CdI2-type magnesium bromide; DFT-r2SCAN; high-frequency dielectric constant ε∞ (r2SCAN): 3.22
NbCs₃F₈ (I4̄2m, No. 121); DFT-r2SCAN; high-frequency dielectric constant ε∞ (r2SCAN): 2.38
MgCs₃Cl₅ (I4/mcm, No. 140); DFT-r2SCAN; high-frequency dielectric constant ε∞ (r2SCAN): 2.51
LiSi2BO6 (C2); DFT-r2SCAN; high-frequency dielectric constant ε∞ (r2SCAN): 2.51
ScNaO₂ (P6₃/mmc, No. 194); DFT-r2SCAN; high-frequency dielectric constant ε∞ (r2SCAN): 3.54
LaYAl2O6 (P21/c); DFT-r2SCAN; high-frequency dielectric constant ε∞ (r2SCAN): 4.11
TaSbO₅ (P1̄, No. 2); DFT-r2SCAN; high-frequency dielectric constant ε∞ (r2SCAN): 4.43
WLa₃O₆Cl₃ (P6₃/m, No. 176); DFT-r2SCAN; high-frequency dielectric constant ε∞ (r2SCAN): 4.49
rubidium germanium chloride (P2₁/m, No. 11); DFT-r2SCAN; high-frequency dielectric constant ε∞ (r2SCAN): 2.98
defect chalcopyrite zinc aluminum selenide; DFT-r2SCAN; high-frequency dielectric constant ε∞ (r2SCAN): 5.64
CdCu₂I₄ (I4̄2m, No. 121); DFT-r2SCAN; high-frequency dielectric constant ε∞ (r2SCAN): 5.18
strontium aluminum niobate (P3̄m1, No. 164); DFT-r2SCAN; high-frequency dielectric constant ε∞ (r2SCAN): 4.11